Q: What does LDA give for rhombohedral lanthanum yttrium gallium oxide LaYGa2O6 (R32, No. 155) (remark: doubtful: the cell and its end members may not have kept one structure)?
A: The energy of mixing from LaGaO3 and YGaO3 in the R-3c structure is 12.96 meV/atom.